Computed values

crystal	space group	method	remark	result
Co2RhPt	P3m1	MACE-MPA-0 (machine-learned potential)	without LO-TO splitting	ω_max(Γ) 251 cm-1
MgAl2ZrO6	R32, rhombohedral	HSEsol	-	theoretical band-gap energy 5.3 eV